{"formula": "La2AuSi2", "sg": "C2/m", "xc": "HSE06 hybrid DFT", "calculated band gap [eV]": 0.0}
{"formula": "UFe2Si2", "sg": "I4/mmm", "xc": "PBEsol+SOC", "calculated band gap [eV]": 0.0, "experiment": "band gap 0 eV (ThCr2Si2 type, a metal, no gap)"}
{"formula": "YAg8", "sg": "I4/mmm", "xc": "SCAN+rVV10", "calculated band gap [eV]": 0.0}
{"formula": "Hf2ZrNbN4", "sg": "R-3m", "case": "(11-20) surface, 4.7 Å film", "xc": "r2SCAN meta-GGA", "calculated band gap [eV]": 0.0}
{"formula": "SrAs2O6", "sg": "P6_3/mcm", "case": "(10-11) surface, 7.9 Å film", "xc": "HSE03", "calculated band gap [eV]": 4.7}
{"formula": "Ni3Al", "sg": "Pmmn", "case": "(100) surface, 8.1 Å film", "xc": "r2SCAN meta-GGA", "calculated band gap [eV]": 0.0, "experiment": "bulk Ni3Al (Cu3Au type, Pm-3m): band gap 0 eV (a metal, no gap)"}
{"formula": "HoAgTe2", "sg": "P-42_1m", "xc": "r2SCAN meta-GGA", "remark": "doubtful: so small a gap may close between the k-points", "calculated band gap [eV]": 0.0}
{"formula": "NiAuIn4", "sg": "P4/mmm", "case": "(101) surface, 14.6 Å film", "xc": "HSE06 hybrid DFT", "calculated band gap [eV]": 0.0}
{"formula": "B1 cadmium sulphide", "xc": "r2SCAN meta-GGA", "calculated band gap [eV]": 0.7, "experiment": "CdS (P63mc): band gap 2.4 eV (295 K)"}
{"formula": "Sc2TeSe", "sg": "P6_3/mmc", "case": "(11-20) surface, 3.9 Å film", "xc": "DFT (PBEsol)", "calculated band gap [eV]": 0.0}
{"formula": "ZrSnS3Se", "sg": "Pmn2_1", "xc": "HISS+SOC", "calculated band gap [eV]": 1.1}
{"formula": "Pt2NiAg", "sg": "P4/mmm", "xc": "optPBE-vdW", "calculated band gap [eV]": 0.0}
{"formula": "CuCd2InS4", "sg": "I-42m", "case": "(100) surface, 8.5 Å film", "xc": "HSE06 hybrid DFT", "calculated band gap [eV]": 2.0}
{"formula": "HfW3C4", "sg": "C2/m", "xc": "r2SCAN meta-GGA", "calculated band gap [eV]": 0.0}
{"formula": "VMo4Si3", "sg": "I4/mcm", "xc": "PBEsol+DMFT", "calculated band gap [eV]": 0.0}
{"formula": "Y2RuNi", "sg": "Fm-3m", "xc": "r2SCAN meta-GGA", "calculated band gap [eV]": 0.0}